crystal & system & method & remark & energy gain on capture of a free O atom (positive if bound) without change of the charge state -1 [eV] & oxygen binding energy referenced to the free atom for a Fermi level at the silicon valence band edge (positive when bound) [eV] & O binding energy with respect to the isolated atom, Fermi energy at the centre of the Si band gap (positive if binding is favourable) [eV] & energy required to remove O as a free atom with EF at the bottom of the Si conduction band [eV] \\
\hline
threefold-coordinated Si defect (bonded to three Si) to which O is added, near the interface of Si2N2O on (001)-oriented Si & in the silicon, 1.0 Å away from interface 2 & HSE06 & one site in one model; the site was built around H, so may be tight; a lower structure may be missing; the passivant also bonds to other atoms; not checked against measurements & 6.71 & 5.79 & 6.35 & 6.71 \\